Computed values

EuPdPt2 in R-3m / DFT-r2SCAN / volume: 18.8 Å³/atom
RbAlSbCl7 in No. 9 / DFT-PBE / volume: 38.4 Å³/atom
NiCr2O6 in No. 136 / r²SCAN+U / volume: 9.4 Å³/atom
AgNiCrF6 in R3 / DFT-PBE / volume: 13.3 Å³/atom